First-principles data

Formula  Symmetry  Theory  Remark  Energy of mixing from NbNi2Ga and HfNi2Ga in the Fm-3m structure [meV/atom]
orthorhombic Hf-Nb-Ni-Ga compound Hf$_{2}$NbNi$_{6}$Ga$_{3}$  Immm  DFT (LDA)  doubtful: it includes the strain energy of another functional's geometry  -4.336